{"compound": "SrCaPd2Al4Si2", "space_group": "C2", "method": "PET-OMAD-S (machine-learned potential)", "shear modulus (Hill average) [GPa]": 44.45, "Young's modulus (Hill average) [GPa]": 112.9, "Poisson's ratio (Hill average)": 0.270, "longitudinal speed of sound in a polycrystal [km/s]": 5.607, "transverse speed of sound in a polycrystal [km/s]": 3.146, "elastic Debye temperature [K]": 393.0}
{"compound": "AgHF2", "space_group": "P63/mmc", "method": "DFT (PBEsol)", "shear modulus (Hill average) [GPa]": 3.66, "Young's modulus (Hill average) [GPa]": 10.69, "elastic constant C11 [GPa]": 46.63, "elastic constant C12 [GPa]": 40.68, "elastic constant C13 [GPa]": 46.49}
{"compound": "C6H11NSe5", "space_group": "P1", "method": "rVV10", "shear modulus (Hill average) [GPa]": 7.07, "Young's modulus (Hill average) [GPa]": 18.39, "Poisson's ratio (Hill average)": 0.300}
{"compound": "PtPd3Ni2Si3", "space_group": "Amm2", "method": "PET-OMat-S (machine-learned potential)", "shear modulus (Hill average) [GPa]": 56.89, "Young's modulus (Hill average) [GPa]": 154.4, "Poisson's ratio (Hill average)": 0.357, "longitudinal speed of sound in a polycrystal [km/s]": 5.100, "transverse speed of sound in a polycrystal [km/s]": 2.406, "elastic Debye temperature [K]": 339.1}
{"compound": "AuCu2Sn4", "space_group": "C2/m", "method": "PET-OMAD-S (machine-learned potential)", "shear modulus (Hill average) [GPa]": 22.43, "Young's modulus (Hill average) [GPa]": 61.28, "Poisson's ratio (Hill average)": 0.366, "longitudinal speed of sound in a polycrystal [km/s]": 3.385, "transverse speed of sound in a polycrystal [km/s]": 1.555, "elastic Debye temperature [K]": 190.8}
{"compound": "ScGaAl2O6", "space_group": "P-3m1", "method": "SevenNet-l3i5+D3(BJ) (machine-learned potential)", "shear modulus (Hill average) [GPa]": 96.26, "Young's modulus (Hill average) [GPa]": 250.2, "elastic constant C11 [GPa]": 332.1, "elastic constant C12 [GPa]": 183.0, "elastic constant C13 [GPa]": 130.7, "elastic constant C33 [GPa]": 327.3}
{"compound": "RbPtO6I", "space_group": "P-31c", "method": "SevenNet-0 (machine-learned potential)", "shear modulus (Hill average) [GPa]": 18.41, "Young's modulus (Hill average) [GPa]": 48.70, "highest zone-centre vibration of the computed cell [cm⁻¹]": 604.6, "energy relative to the P312 order [meV/atom]": 0.209, "Poisson's ratio (Hill average)": 0.323, "longitudinal speed of sound in a polycrystal [km/s]": 3.612}
{"compound": "CaMg2CdSe4", "space_group": "Fmmm", "method": "MACE-MPA-0 (machine-learned potential)", "shear modulus (Hill average) [GPa]": 31.47, "Young's modulus (Hill average) [GPa]": 79.67, "elastic constant C11 [GPa]": 98.98, "elastic constant C12 [GPa]": 30.60, "elastic constant C13 [GPa]": 36.81, "elastic constant C33 [GPa]": 105.0}
{"compound": "NaAlTiSe4", "space_group": "I-4", "method": "SevenNet-l3i5+D3(BJ) (machine-learned potential)", "shear modulus (Hill average) [GPa]": 4.60, "Young's modulus (Hill average) [GPa]": 12.83, "elastic constant C11 [GPa]": 38.71, "elastic constant C12 [GPa]": 16.94, "elastic constant C13 [GPa]": 18.63, "elastic constant C33 [GPa]": 18.12}
{"compound": "CoRu2Au", "space_group": "P4/mmm", "method": "PET-OMat-S (machine-learned potential)", "shear modulus (Hill average) [GPa]": 79.98, "Young's modulus (Hill average) [GPa]": 213.1, "elastic constant C11 [GPa]": 328.6, "elastic constant C12 [GPa]": 149.7, "elastic constant C13 [GPa]": 176.2, "elastic constant C33 [GPa]": 250.3}
{"compound": "MnCo4Ga5", "space_group": "P4/mmm", "method": "PET-OMat-S (machine-learned potential)", "shear modulus (Hill average) [GPa]": 63.54, "Young's modulus (Hill average) [GPa]": 167.2, "elastic constant C11 [GPa]": 231.3, "elastic constant C12 [GPa]": 98.81, "elastic constant C13 [GPa]": 133.1, "elastic constant C33 [GPa]": 172.0}
{"compound": "Na3NO3Se", "space_group": "R3c", "method": "MACE-MPA-0 (machine-learned potential)", "shear modulus (Hill average) [GPa]": 12.54, "Young's modulus (Hill average) [GPa]": 34.03, "elastic constant C11 [GPa]": 48.25, "elastic constant C12 [GPa]": 29.81, "elastic constant C13 [GPa]": 35.55, "elastic constant C33 [GPa]": 66.85}